{"formula": "Rb2Cu2HfTe4", "sg": "C2/m", "case": "(110) surface, 11.9 Å film", "xc": "r²SCAN", "calculated band gap [eV]": 0.77}
{"formula": "orthorhombic Y3LuSc4In4O2", "sg": "#38", "xc": "SevenNet-0 (machine-learned potential)", "formation energy [eV/atom]": -1.22}